First-principles data

According to harmonic transition-state theory on optB88-vdW//rev-vdW-DF2, the reaction MoCp(CO)2(NO)* → MoCp(CO)2* + NO* on Mo(110) precovered with 4.6 NH per nm² (1.75 nm² cell) (remark: the same calculation in rev-vdW-DF2 missed its lab check on clean surfaces' barriers; the saddle has no imaginary mode on a rigid slab; a lower path, on which other bonds change too, may exist; may be too fast, as any rise to the separated fragments isn't counted) has a decadic logarithm of the reactive sticking coefficient at 300 °C in the absence of blocking by the layer of 0.0.
At the harmonic transition-state theory on RPBE//rev-vdW-DF2 level, the reaction CoCp2* → Co(Cp)* + (Cp)* on Co/Si-terminated CoSi(100) precovered with 10.2 H per nm² (1.56 nm² cell) (remark: a lower path may have been missed; DFT didn't follow the whole path; may be too fast, as any rise to the separated fragments isn't counted) shows a decadic logarithm of the reactive sticking coefficient at 300 °C in the absence of blocking by the layer of -18.3.
At the harmonic transition-state theory on r²SCAN+rVV10//rev-vdW-DF2 level, the reaction SiCl4* → SiCl3* + Cl* on Si-terminated MnP-type RhSi(011) (axes b < a < c) precovered with 3.8 CH2CHCH2 per nm² (1.58 nm² cell) (remark: the same calculation in rev-vdW-DF2 missed its lab check on clean surfaces' barriers; counts from the reactant's rearranged layer; the top may be too high, as its layer is in a higher form than the reactant's; the barrier may be too low, as DFT didn't follow the whole path; may be too fast, as any rise to the separated fragments isn't counted) shows a decadic logarithm of the reactive sticking coefficient at 300 °C in the absence of blocking by the layer of -16.4.
According to harmonic transition-state theory on RPBE//rev-vdW-DF2, the elementary step SiH2Cl2* → SiHCl2* + H* on the Si-terminated (111) surface of NiSi2 at a preadsorbed Si coverage of 15.6 nm⁻² (1.15 nm² cell) has a log10 of the reactive sticking probability at 300 °C of -13.3.
According to harmonic transition-state theory on RPBE//rev-vdW-DF2, the reaction RuCl2(CO)3* → RuCl2(CO)2* + CO* on Al-terminated RuAl(100) precovered with 1.9 CH3CH(CH2)CH3 per nm² (1.07 nm² cell) (remark: may be too fast, as any rise to the separated fragments isn't counted) has a decadic logarithm of the reactive sticking coefficient at 300 °C in the absence of blocking by the layer of 0.0.
At the harmonic transition-state theory on RPBE//rev-vdW-DF2 level, HCOOH(ads) → HCOO(ads) + H(ads) on MeCp-covered Ir(111) (1.9 MeCp/nm²) (1.61 nm² cell) (remark: any barrier to entering the layer is left out) shows a decadic logarithm of the reactive sticking coefficient at 300 °C in the absence of blocking by the layer of -6.6.
According to harmonic transition-state theory on RPBE//rev-vdW-DF2, the reaction Ru(C2H5)Cp(CO)2* → Ru(C2H5)(CO)2* + (Cp)* on Ru(0001) precovered with 1.9 (Cp) per nm² (1.59 nm² cell) (remark: DFT didn't follow the whole path; may be too fast, as any rise to the separated fragments isn't counted) has a decadic logarithm of the reactive sticking coefficient at 300 °C in the absence of blocking by the layer of -18.8.
At the harmonic transition-state theory on RPBE//rev-vdW-DF2 level, the step CH3CH2OH* → CH3CHOH* + H* on hfac-precovered Rh(111) (1.3 hfac/nm²) (1.57 nm² cell, hfac: hexafluoroacetylacetonate) (remark: any barrier to entering the layer is left out) shows a decadic logarithm of the reactive sticking coefficient at 300 °C in the absence of blocking by the layer of -9.3.
According to harmonic transition-state theory on rev-vdW-DF2, the reaction MoO2Cl2* → MoO2Cl* + Cl* on Si-terminated Mo3Si(110) precovered with 7.4 Cl per nm² (1.35 nm² cell) (remark: this method missed its lab check on clean surfaces' barriers; the barrier may be too high, as the path starts above the reactants' lowest state; the layer rearranges into a higher form than its reference, and a lower one may exist; the saddle is mainly another motion than the bond's breaking; may be too fast, as any rise to the separated fragments isn't counted) has a decadic logarithm of the reactive sticking coefficient at 300 °C in the absence of blocking by the layer of -11.5.
At the harmonic transition-state theory on r²SCAN+rVV10//rev-vdW-DF2 level, the reaction Ti(N(CH3)2)3(Cp)* → Ti(cyclo[CCHCHCHCH])(N(CH3)2)3* + H* on Si-terminated C54-TiSi2(111) precovered with 7.7 CH3 per nm² (1.82 nm² cell) (remark: the same calculation in rev-vdW-DF2 missed its lab check on clean surfaces' barriers; the barrier may be too high, as the path starts above the reactants' lowest state; the surface itself rearranges; the layer rearranges into a higher form than its reference, and a lower one may exist; may be too fast, as any rise to the separated fragments isn't counted) shows a decadic logarithm of the reactive sticking coefficient at 300 °C in the absence of blocking by the layer of -26.6.
According to harmonic transition-state theory on optB88-vdW//rev-vdW-DF2, the surface reaction SiH3N(CH3)2* → SiH2N(CH3)2* + H* on silicon-terminated CoSi2(111) precovered with 3.4 acac/nm² (1.49 nm² cell, acac: acetylacetonate) (remark: the same calculation in rev-vdW-DF2 missed its lab check on clean surfaces' barriers; the layer has a lower arrangement that the search missed; the surface itself rearranges; counts from the reactant's rearranged layer; the top may be too high, as its layer is in a higher form than the reactant's; may be too fast, as any rise to the separated fragments isn't counted) has a decadic logarithm of the reactive sticking coefficient at 300 °C in the absence of blocking by the layer of -12.7.
According to harmonic transition-state theory on optB88-vdW//rev-vdW-DF2, the reaction Si3H8* → SiH3SiHSiH3* + H* on Ru/Si-terminated CsCl-type RuSi(110) with 6.2 CO per nm² preadsorbed (0.97 nm² cell) (remark: the same calculation in rev-vdW-DF2 missed its lab check on clean surfaces' barriers; the barrier may be too high, as the path starts above the reactants' lowest state) has a decadic logarithm of the reactive sticking coefficient at 300 °C in the absence of blocking by the layer of -2.8.
According to harmonic transition-state theory on r²SCAN+rVV10//rev-vdW-DF2, the reaction AlH3(N(CH3)3)* → AlH3* + N(CH3)3* on Al/Ir-terminated IrAl(110) precovered with 15.6 Ir per nm² (1.02 nm² cell) (remark: the same calculation in rev-vdW-DF2 missed its lab check on clean surfaces' barriers; no saddle, and the path may rise further; may be too fast, as any rise to the separated fragments isn't counted) has a log10 of the reactive sticking probability at 300 °C of 0.0.
At the harmonic transition-state theory on RPBE//rev-vdW-DF2 level, the reaction Ni(EtCp)2* → Ni(EtCp)* + (EtCp)* on Al/Ni-terminated NiAl(110) precovered with 21.9 Ni per nm² (1.64 nm² cell) (remark: may include the slab's own magnetism; the program warned about an electronic state; the path may rise further; only an estimate, as no saddle converged; may be too fast, as any rise to the separated fragments isn't counted) shows a log10 of the reactive sticking probability at 300 °C of -14.2.
According to harmonic transition-state theory on optB88-vdW//rev-vdW-DF2, the dissociation of adsorbed HCl into adsorbed Cl and H on the Si-terminated (112) surface of tetragonal WSi2 precovered with 8.0 Cl per nm² (1.24 nm² cell) (remark: the same calculation in rev-vdW-DF2 missed its lab check on clean surfaces' barriers; the layer has a lower arrangement that the search missed; the surface itself rearranges; counts from the reactant's rearranged layer; may include a further rebuilding of the surface) has a decadic logarithm of the reactive sticking coefficient at 300 °C in the absence of blocking by the layer of -5.3.
According to harmonic transition-state theory on r²SCAN+rVV10//rev-vdW-DF2, the reaction Al(CH3)2Cl* → Al(CH3)Cl* + CH3* on Al-terminated θ-CuAl2(001) precovered with 3.8 (Cp) per nm² (1.83 nm² cell) (remark: the same calculation in rev-vdW-DF2 missed its lab check on clean surfaces' barriers; the barrier may be far too high, as the path may not begin at the reactant's lowest pose; the layer rearranges into a higher form than its reference, and a lower one may exist; the search may have missed a lower arrangement of the layer; may be too fast, as any rise to the separated fragments isn't counted) has a decadic logarithm of the reactive sticking coefficient at 300 °C in the absence of blocking by the layer of -12.7.